First-principles data

r2SCAN predicts that IrCo4Ag (P3m1) has a bulk elastic modulus of 203 GPa.
SevenNet-l3i5 (machine-learned potential) gives ZrSrSb (#139) a cell volume per atom of 29.6 Å³ per atom.
SevenNet-l3i5+D3(BJ) (machine-learned potential) predicts that Sr2AlNbO6 (P4/mmm) (-2% uniaxial strain along [001]) has a cell volume per atom of 12.1 Å³ per atom.
LDA gives CoRu₃Hf₄ (#47) a net spin moment of 0.00 μB/atom.
rVV10 predicts that Al₇NiPt₂Ru₄ (#12) (remark: doubtful: it includes the strain energy of another functional's geometry) has an enthalpy of formation of -0.78 eV atom⁻¹.
PBEsol predicts that LiLuF4 (P2/c) has a polycrystalline transverse sound velocity of 1.986 km s⁻¹ and a Debye temperature from elastic constants of 297.2 K.
r2SCAN predicts that WSi₈ (#139) (on the lattice of WAl8) has an average nearest-neighbor distance of 2.722 Å and a mean bond length between the Si site and its 12 nearest neighbours of 2.818 Å.
revM11 predicts that SnTeS4 (P-1) (+1% biaxial strain in the (100) plane) has a calculated direct band gap of 6.097 eV.
GLLB-SC gives BiCuRb₂Cs₃Sb (#160) (at 2 GPa) a hole conductivity effective mass (directional harmonic mean) of 1.240 mₑ.
RPA@PBEsol predicts that ZnAlMn₂ (#123) (remark: doubtful: it includes the strain energy of another functional's geometry) has an enthalpy of formation of -0.08 eV atom⁻¹.
PBEsol gives CdNa₂GeS₄ (#121) a softest optical mode frequency at q = 0 (negative if unstable) of 58.22 1/cm.
PBEsol predicts that RuPrSi (#129) has a net spin moment of 0.77 μB/atom.
LDA predicts that Hf2ZrTiO8 (P-42m) (remark: doubtful) has an electron band mass of 1.84 mₑ.
r2SCAN predicts that MoTa₂W₆Nb₃ (#71) has a maximum first-shell bond length around niobium of 3.239 Å.
HSE06 gives HgCdCu₄Cl₈ (#38) a calculated Eg of 1.96 eV.
DD-r2SCANH predicts that Zn4SSe3 (Amm2) has a calculated direct band gap of 2.813 eV.